First-principles data

[TASK] Ir-In compound IrIn3 (space group Cmcm), substitutional Hg on the In site (Hg_In) (3-fold site), 1 out of 18: density of states N(E) averaged over approximately EF ± 0.4 eV = 0.349 states/eV per atom
[HSE12s] hafnium silicide Hf5Si3 (space group P6_3/mcm): density of states N(E) averaged over approximately EF ± 0.4 eV = 0.383 states/eV per atom
[EV93] Ca-Au-Ga-Sn compound Ca2Au4Ga3Sn (space group P-4m2), neutral Ca-site vacancy (V_Ca), 30-atom simulation cell: density of states N(E) averaged over approximately EF ± 0.4 eV = 0.400 states/eV per atom
[DFT-PBEsol] palladium nickel indium antimonide PdNi2InSb (space group P3m1), neutral In antisite on the Pd site (In_Pd), 30-atom simulation cell: density of states N(E) averaged over approximately EF ± 0.4 eV = 0.487 states/eV per atom